MgHg3Te4 [Pm] / DFT-r2SCAN / mean distance from the Te site to its 4 nearest neighbours: 2.836 Å
monoclinic magnesium zinc telluride (MgZn<sub>3</sub>Te<sub>4</sub>) [No. 8] / DFT-PBE / mean distance from the Te site to its 4 nearest neighbours: 2.715 Å